First-principles data

## CaPdAu₅ (I-4m2, no. 119)
r²SCAN results
orbital-resolved DOS at EF for Ca 3d (eV⁻¹ per Ca atom): 0.14
orbital-resolved DOS at EF for Pd 4d (eV⁻¹ per Pd atom): 0.25
orbital-resolved DOS at EF for Au 5d (eV⁻¹ per Au atom): 0.085

## C15H17ClN2O (P-1)
r²SCAN+rVV10 results
C24: 2.3 GPa
C25: -0.5 GPa
C26: -1.6 GPa
C34: 0.1 GPa
C35: 2.3 GPa
C36: -0.8 GPa

## La₂YO₃ (P-3m1, no. 164)
r²SCAN results
optical dielectric constant (real part, 633 nm): -8.9
imaginary part of the dielectric constant at a wavelength of 633 nm: 5.0

## CsPbI₂Cl (P4/mmm, no. 123)
r²SCAN shifted to the HSE06 gap + spin-orbit coupling results
n(0): 2.37
ε∞: 5.64
refractive index at 589 nm: 2.69
optical birefringence (λ → ∞): 0.438
589 nm birefringence: 0.694
direct-transition absorption onset at α = 1 × 10⁴ cm⁻¹: 0.88 eV

## Ca₂TiIr₃ (P6₃/mmc, no. 194)
r²SCAN results
C11: 247 GPa
C12: 108 GPa
C13: 94.2 GPa
C33: 238 GPa
C44: 31.5 GPa

## Sr2Ni4GeP3 (P-4m2)
r²SCAN results
remark: metallic, and in good metals electrons carry most of the heat
B/G: 1.79
longitudinal sound velocity vL: 5.59 km/s
shear-wave speed cs: 3.17 km/s
average speed of sound: 3.52 km/s
θD: 418 K
amorphous limit of the lattice thermal conductivity: 1.1 W/(m K)

## Al₂CrS₄ (P-1, no. 2)
r²SCAN shifted to the HSE06 gap results
refractive index for 589 nm light polarised at an angle of 31° to the b-axis: 2.48
real part of the refractive index at 589 nm with the electric field 42° off the a axis: 2.57
n(589 nm) at 39° from c: 2.70

## YMg2CuAu4 (R-3m)
r²SCAN results
R(450 nm): 55 %
R(550 nm): 61 %
R(633 nm): 74 %
R(650 nm): 75 %

## RhIrCu (P6₃mc, no. 186)
r²SCAN results
mean Bader effective charge QB of Rh: -0.04 e
mean Bader effective charge QB of Ir: -0.18 e
mean Bader effective charge QB of Cu: 0.22 e

## AuGeTe (P1, no. 1)
r²SCAN+rVV10 results
imaginary part of the interband dielectric function at 3 eV: 16
imaginary part of the interband dielectric function at 5 eV: 7.5

## YMg₂Ga (P4/mmm, no. 123)
r²SCAN results
average interband dielectric loss factor ε″ over the 800–2500 nm band: 26

## CaCu₆Ga₆ (Immm, no. 71)
r²SCAN results
imaginary part of the interband dielectric function at 3 eV: 14
imaginary part of the interband dielectric function at 5 eV: 7.0